Calculated properties

We ran B3LYP on ordered CaMo0.5W0.5O4 (space group I-4, tetragonal) and found that its calculated energy gap is 5.33 eV.

Experiment gives ZrAl2 (P63/mmc) a band gap of 0 eV (a metal, no gap). We ran SCAN on ZrAl2 (space group P6/mmm, hexagonal) and found that its calculated energy gap is 0.00 eV.

When ordered Si0.5Ge0.25Sn0.25 (space group Fmm2, orthorhombic) (-1.5% uniaxial strain along [010], other dimensions held) is calculated with PBEsol, the calculated energy gap is 0.00 eV.

In the lab, unstrained CdS (zincblende, F-43m) shows a band gap of 2.4 eV (300 K, direct). When zinc-blende CdS (-3.6% biaxial strain in the (001) plane, other dimensions held) is calculated with HSE06@PBE, the calculated energy gap is 2.16 eV.